methylated a-SiO2 (SiOCH model) with 2.8 Si-CH3 and 1.4 OH per nm², reaction OH* + nPrCOOH → C4H7O2* + H2O (nPrCOOH = butanoic acid), 10 Pa gas pressure, 1.45 nm² cell by transition-state theory on optB88-vdW//r²SCAN+rVV10 (remark: not checked against measurements; one patch of a glass that a learned potential made; the slab may have a lower form) → Arrhenius activation energy for desorption of the gaseous product at 250 °C 0.31 eV, log10 k in s⁻¹ for the product desorption step at 250 °C 11.7
C2/m β-Ga2O3 as a free-standing (010) film of 10 cation layers, planes indexed using lattice constants 12.2, 3.0, 5.8 Å, after adsorption of 7 HF on each face of the 69 Å² cell by PBEsol on r²SCAN+rVV10 geometries (remark: not checked against measurements; sensitive to the arrangement of H) → absolute value of the vacuum-level discontinuity across the film 0.00 eV